RPBE predicts that GaSb in F-43m (under a constant hydrostatic tension of 2 GPa, in tension along [111], other stresses relaxed, stress and strain counted from the hydrostatic state) has a true stress at 1% elongation of 0.69 GPa, a true stress at 2.5% elongation of 1.64 GPa, a true stress at 5% elongation of 2.98 GPa, a true stress at 7.5% elongation of 4.04 GPa, a true stress at 10% elongation of 4.71 GPa and a true stress at 11.9% elongation of 4.88 GPa.

RPBE gives zirconium(III) nitride in Fm3̄m (relaxed [111] tensile loading at a fixed hydrostatic pressure of −2 GPa, stress and strain measured from equilibrium at that pressure) a true stress at 1% elongation of 2.94 GPa, a true stress at 2.5% elongation of 7.35 GPa, a true stress at 5% elongation of 14.5 GPa, a true stress at 7.5% elongation of 21.7 GPa, a true stress at 10% elongation of 28.7 GPa and a true stress at 12.5% elongation of 35.4 GPa.

RPBE predicts that a periodically ordered alloy containing 1 Ir_W per 16 W lattice sites in wolfram in Im3̄m (uncharged W₁₅Ir ordered cell, symmetry Pm-3m, pulled along [100] under uniaxial stress) has a true stress at 13.8% elongation of 21.1 GPa and a true stress at 15% elongation of 20.2 GPa.

RPBE predicts that a periodically ordered alloy containing 1 Al_Ge per 16 Ge lattice sites in germanium in Fd3̄m (neutral Ge₁₅Al supercell, space group F4̄3m, uniaxial tension along [111], all other stress components relaxed) has a true stress at 1% elongation of 1.03 GPa, a true stress at 2.5% elongation of 2.33 GPa, a true stress at 5% elongation of 4.76 GPa, a true stress at 7.5% elongation of 6.83 GPa, a true stress at 10% elongation of 8.65 GPa and a true stress at 12.5% elongation of 9.88 GPa.